We ran PET-OMat-S (machine-learned potential) on a free-standing 2D crystal of In$_{2}$AlGaS$_{3}$Se and found that its ΔE$_{mix}$ vs. isostructural 2D In$_{2}$Ga$_{2}$S$_{3}$Se and 2D In$_{2}$Al$_{2}$S$_{3}$Se is 0.663 meV atom⁻¹.
We ran r2SCAN on a free-standing 2D crystal of In$_{4}$AlGa$_{3}$S$_{6}$Se$_{2}$ and found that its ΔE$_{mix}$ vs. isostructural 2D In$_{2}$Ga$_{2}$S$_{3}$Se and 2D In$_{2}$Al$_{2}$S$_{3}$Se is -3.125 meV atom⁻¹.
We ran PBEsol+D3 on a free-standing 2D crystal of In$_{4}$Al$_{3}$GaS$_{6}$Se$_{2}$ (remark: doubtful: it includes the strain energy of another functional's geometry) and found that its ΔE$_{mix}$ vs. isostructural 2D In$_{2}$Ga$_{2}$S$_{3}$Se and 2D In$_{2}$Al$_{2}$S$_{3}$Se is 4.835 meV atom⁻¹.